r2SCAN+rVV10 shifted to the HSE06 gap run on C4H5AgN2 in P2_1/c finished: refractive index at 589 nm (at 14° from a) = 1.78, refractive index at 589 nm (along b) = 1.91, refractive index at 589 nm (at 18° from c) = 1.98
r2SCAN shifted to the HSE06 gap run on RaCeO3 in Imma finished: refractive index at 589 nm (along a) = 2.12, refractive index at 589 nm (along b) = 2.13, refractive index at 589 nm (along c) = 2.14
r2SCAN+U shifted to the HSE06 gap run on K2Co(H2P2O7)2·2H2O in P-1 finished: refractive index at 589 nm (at 43° from a) = 1.51, refractive index at 589 nm (at 50° from b) = 1.53, refractive index at 589 nm (at 26° from c) = 1.56
r2SCAN+rVV10 shifted to the HSE06 gap run on CsCdInAs2 in C2/m finished: refractive index at 589 nm (perpendicular to the ab plane) = 3.23, refractive index at 589 nm (along b) = 3.43, refractive index at 589 nm (along a) = 3.82
r2SCAN+rVV10 shifted to the HSE06 gap run on Rb2CuBrCl3 in Aea2 finished: refractive index at 589 nm (along a) = 2.02, refractive index at 589 nm (along b) = 2.02, refractive index at 589 nm (along c) = 1.87
r2SCAN+rVV10 shifted to the HSE06 gap run on C4H6N7NaO2 in P2_1/c finished: refractive index at 589 nm (along b) = 1.58, refractive index at 589 nm (at 12° from a) = 1.79, refractive index at 589 nm (at 12° from c) = 1.84
r2SCAN shifted to the HSE06 gap run on Na2SrCeS4 in P2/m finished: refractive index at 589 nm (at 44° from a) = 2.29, refractive index at 589 nm (along b) = 2.52, refractive index at 589 nm (at 24° from c) = 2.59
r2SCAN+U shifted to the HSE06 gap run on NiMoO4·H2O in C2/c finished: refractive index at 589 nm (at 4° from c) = 1.92, refractive index at 589 nm (along b) = 1.95, refractive index at 589 nm (nearly perpendicular to the bc plane) = 2.04
r2SCAN shifted to the HSE06 gap run on NaGdMo2O8 in I-4 finished: refractive index at 589 nm (across c) = 2.18, refractive index at 589 nm (along c) = 2.11
r2SCAN shifted to the HSE06 gap run on Cs2Na(NH2)3 in P42/m finished: refractive index at 589 nm (across c) = 1.63, refractive index at 589 nm (along c) = 1.62
r2SCAN+rVV10 shifted to the HSE06 gap run on Tl2Ce2NpS6 in C2/m finished: refractive index at 589 nm (perpendicular to the ab plane) = 2.45, refractive index at 589 nm (along a) = 3.97, refractive index at 589 nm (along b) = 3.98
r2SCAN+rVV10 shifted to the HSE06 gap run on C2H6O2S in Cmcm finished: refractive index at 589 nm (along a) = 1.62, refractive index at 589 nm (along b) = 1.61, refractive index at 589 nm (along c) = 1.59
r2SCAN+rVV10 shifted to the HSE06 gap run on Rb3CeEr2S6 in C2/m finished: refractive index at 589 nm (perpendicular to the ab plane) = 1.99, refractive index at 589 nm (at 34° from a) = 2.07, refractive index at 589 nm (at 34° from b) = 2.07
r2SCAN+rVV10 shifted to the HSE06 gap run on Cs3Sm3ZrS8 in R-3m finished: refractive index at 589 nm (across c) = 2.41, refractive index at 589 nm (along c) = 2.24
r2SCAN+U shifted to the HSE06 gap run on GaAl2VO6 in R3 finished: refractive index at 589 nm (across c) = 1.92, refractive index at 589 nm (along c) = 1.88
r2SCAN+U shifted to the HSE06 gap run on CaCr2O6 in C2/m finished: refractive index at 589 nm (along c) = 2.04, refractive index at 589 nm (perpendicular to the bc plane) = 2.24, refractive index at 589 nm (along b) = 2.26
r2SCAN+rVV10 shifted to the HSE06 gap run on La6Al2SiSe14 in P3 finished: refractive index at 589 nm (across c) = 2.91, refractive index at 589 nm (along c) = 2.86
r2SCAN shifted to the HSE06 gap run on Rb2PtF4 in P4/mmm finished: refractive index at 589 nm (across c) = 1.55, refractive index at 589 nm (along c) = 1.61
r2SCAN+rVV10 shifted to the HSE06 gap run on Cs5As2Cl2 in Cmce finished: refractive index at 589 nm (along a) = 2.18, refractive index at 589 nm (along b) = 2.13, refractive index at 589 nm (along c) = 2.14
r2SCAN+rVV10 shifted to the HSE06 gap run on C16H11ClOSe in P-1 finished: refractive index at 589 nm (at 36° from a) = 1.82, refractive index at 589 nm (at 45° from c) = 1.95, refractive index at 589 nm (at 34° from b) = 2.16
r2SCAN shifted to the HSE06 gap run on CuMgVO4 in Cmcm finished: refractive index at 589 nm (along a) = 2.12, refractive index at 589 nm (along b) = 2.33, refractive index at 589 nm (along c) = 2.87
r2SCAN+U shifted to the HSE06 gap run on PbNiMo2O8 in P-3m1 finished: refractive index at 589 nm (across c) = 2.14, refractive index at 589 nm (along c) = 2.11
r2SCAN shifted to the HSE06 gap run on LiAgS in Cmme finished: refractive index at 589 nm (along a) = 2.48, refractive index at 589 nm (along b) = 2.34, refractive index at 589 nm (along c) = 2.44
r2SCAN shifted to the HSE06 gap run on Ag3SbI2F6 in C2/m finished: refractive index at 589 nm (at 33° from a) = 1.86, refractive index at 589 nm (along b) = 1.92, refractive index at 589 nm (at 36° from c) = 1.99